Computed values

| Compound | System | Method | Mean C 1s binding energy with a core hole [eV] | Range of the C 1s binding energies over the sites [eV] |
|---|---|---|---|---|
| rock salt TiC | element: C | r2SCAN, with a core hole | 281.37 | 0.00 |